| formula | symmetry | functional | volume [Å³ per atom] |
|---|---|---|---|
| PtAs2O2 | R-3m | vdW-DF-cx | 16.1 |